Task: estimate the DFT (r2SCAN) result for Au$_{6}$BaSi (#166).
Answer: wavelength at the reflectance minimum 720 nm and reflectance at the dip 53 %

Q: What does r²SCAN+rVV10 give for ScLa$_{2}$Tl$_{3}$Se$_{6}$ (#12)?
A: The electric field gradient V$_{zz}$ at La is 4.51 ×10²¹ V/m², the La quadrupolar asymmetry parameter η$_{Q}$ is 0.27, the absolute value of the nuclear quadrupole coupling constant of lanthanum is 22.5 MHz, the highest La NQR frequency is 4.78 MHz, the electric field gradient V$_{zz}$ at Sc is 0.74 ×10²¹ V/m² and the Sc quadrupolar asymmetry parameter η$_{Q}$ is 0.24.